Simulation summary

Compound  Space group  System  Functional  Remark  Surface energy [J/m2]
Nd3IO7  C2221  (110) surface  DFT (r2SCAN)  perhaps lowered by a distortion  0.71